| Formula | Symmetry | System | Method | Result |
|---|---|---|---|---|
| Co6GeSi | P-3m1 | - | DFT (r2SCAN) | average volume per atom 11.0 Å³/atom |
| La4AlTe3 | Pm-3m | (100) surface | RPBE | ΔE_N (RPBE) -1.19 eV |
| AuCsHg2Si2Te6 | P-1 | - | r2SCAN+rVV10 | magnetization M 0.00 μB/atom |
| BrSbSe | Pnma | - | r2SCAN+D4 | heat of formation -0.49 eV/atom |
| Ba13W10O39 | R-3m | - | DFT (r2SCAN) | G-modulus 57 GPa; elastic modulus 147 GPa |
| Sc2CoRu2Si | Cmcm | - | DFT-PBEsol | B0 184 GPa |
| (100) AcNi2Sb2 surface | P4/nmm | spin-restricted | DFT (r2SCAN) | γ_surf 0.84 J m⁻² |
| (10-10) CCr2Ge MAX phase surface | - | - | DFT-PBEsol | γ_surf 1.79 J m⁻² |